Simulation summary

ordered Zr0.25Ti0.75S2 in R-3m, rhombohedral | optB88-vdW | volume per atom 20.2 Å³ per atom